First-principles data

Sr2P2S6 (P21/c, No. 14) / HSE06 / calculated smallest direct band-gap energy E_g,dir: 4.31 eV / mass per unit volume: 2.92 g/cm^3 / decomposition energy (negative if stable): -46 meV/atom
FePd15Sn4 (P4/mmm) / r2SCAN (remark: the magnetic order is undecided) / magnetization M: 0.24 μ_B/atom